Calculated properties

HSE06+D3(BJ) gives interstitial H near the interface of amorphous Al2O3 on monolayer WSe2 (0.4 Å into the monolayer WSe2 from interface 2, bonded to 1 O at charge +1, bonded to 1 Al at charge -1) (remark: one site in one model; one charge is only metastable; a charge may be bound only by the small cell; its depth differs with its charge; this method missed its lab check; includes rebonding) a vertical trap level above EV of monolayer WSe₂ for charge 0 to +1 of 0.19 eV, a Franck-Condon relaxation energy in charge state +1 after the vertical transition from 0 of 2.29 eV and a configuration-coordinate difference ΔQ between the +1 and 0 charge states of 3.8 amu^½ Å.